Compound & Space group & System & Theory & Remark & Result \\
\hline
CuGaBr4 (copper gallium bromide) & P2/m, monoclinic & two-dimensional structure, 3 monolayers & hybrid DFT (HSE06) & - & calculated lowest direct band-gap energy E_dir 1.643 eV \\
HfGeO4 & C2/m, monoclinic & - & DFT (PBEsol) & - & mean separation ⟨d⟩ between hafnium and its 6 closest neighbors 2.082 Å \\
ordered SiAs0.5P0.5 & Cm, monoclinic & two-dimensional structure, 1L & HSE06@PBE & - & calculated energy band gap 2.44 eV \\
In2CS & R3m, rhombohedral & neutral O in an interstitial position, 28 atoms per supercell, pure elements as reference & WC & doubtful: it includes the strain energy of another functional's geometry & formation energy E_f -0.39 eV \\
ScInSiGeO7 & P1 & neutral Li interstitial, 33-atom cell, from the pure elements & DFT (PBE) & - & formation energy E_f -0.26 eV \\
Co-Rh-Ag-Cu compound CoRhAgCu & P1, triclinic & - & DFT (r2SCAN) & - & magnetization M 0.70 Bohr magnetons per atom \\
ordered W0.5Mo0.5 & - & (001)-oriented slab, thickness ≈ 13 Å, indexed as {110} in the underlying cubic cell, Ta substituted for the outermost Mo & PBEsol+SOC & - & calculated energy band gap 0.00 eV \\
Al2Ga3PSbAs3 & Cm, monoclinic & - & DFT (PBE) & - & conduction-band effective mass 0.05 mₑ \\
(11-20) TiSi3C4 surface & P3m1, trigonal & thickness t = 6.3 Å & DFT (LDA) & doubtful: it includes the strain energy of another functional's geometry & E_surf 2.47 J m-2 \\
TiO2 (titanium oxide) & - & (110)-oriented slab, approximately 10 Å thick, with S on the outermost O sites & DFT (PBE) & doubtful & electronic DOS in a window of about ±0.2 eV centered on the Fermi energy 0.170 states/eV per atom; DOS spin polarization near EF 31.08 % \\
CdZn2O3 (cadmium zinc oxide) & P6_3mc, hexagonal & neutral Zn vacancy (site 1 of 2), 48 atoms per supercell & DFT (r2SCAN) & - & cell spin magnetic moment 2 μB; largest local magnetic moment (spin contribution) 0.394 μB \\
(11-20) Zn2Cd3S3Se2 surface & R3m, rhombohedral & thickness t = 4.0 Å & r²SCAN+D3(BJ) & doubtful: it includes the strain energy of another functional's geometry & E_surf 0.45 J m-2 \\
Ta2O5 (tantalum oxide) & Cmmm, orthorhombic & (010) slab, thickness t = 13.0 Å & PET-MAD-S 1.6 (machine-learned potential) & - & E_surf 0.77 J m-2 \\
MoReS4 (molybdenum rhenium sulfide) & Pmmn, orthorhombic & - & DFT (r2SCAN) & - & electronic DOS in a window of about ±0.4 eV centered on the Fermi energy 0.391 states/eV per atom \\
ordered CdTe0.25Se0.75 & P-43m, cubic & - & PBE+D3(BJ) & - & atomic volume 30.5 Å^3/atom \\
Ti3Nb2N5 (titanium niobium nitride) & Immm, orthorhombic & - & PET-OMat-S (machine-learned potential) & - & E_form -1.44 eV/atom \\
Zn3S2Se & Imm2 & (010) surface, 11.6 Å film & PBEsol+D3(BJ) & - & E_vac − E_VBM 5.86 eV \\
MgCuSn & F-43m & neutral Sn vacancy, 24-atom cell & DFT (r2SCAN) & - & mean radial displacement of the defect's first coordination shell (positive outward) 0.139 Å; largest host-atom relaxation distance 0.139 Å \\
Co-Pd compound CoPd & R-3m, rhombohedral & (11-20) slab, thickness t = 6.7 Å & DFT (PBE) & - & electron work function 4.48 eV \\
Zr8CN7 & P-1, triclinic & - & DFT (PBE) & - & electronic DOS in a window of about ±0.4 eV centered on the Fermi energy 0.315 states/eV per atom \\
Hf2N2S & P6_3/mmc, hexagonal & Si replacing N, 1 out of 12 & DFT (PBE) & - & cell spin magnetic moment 0.938 μB; largest local magnetic moment (spin contribution) 0.149 μB \\
GaZnInO4 (gallium zinc indium oxide) & R3m, rhombohedral & N replacing O (next to 1 Ga and 3 In), 1 out of 16 & r²SCAN+D3(BJ) & - & cell spin magnetic moment 1 μB; largest local magnetic moment (spin contribution) 0.483 μB \\
chalcopyrite MgSiN2 & I-42d & (110) surface, 6.5 Å film & HSE06@PBE & - & E_vac − E_VBM 6.14 eV \\
(100) TaTiGe2Si2 surface & C2, monoclinic & thickness t = 6.4 Å & DFT (PBEsol) & - & electronic DOS in a window of about ±0.2 eV centered on the Fermi energy 0.555 states/eV per atom \\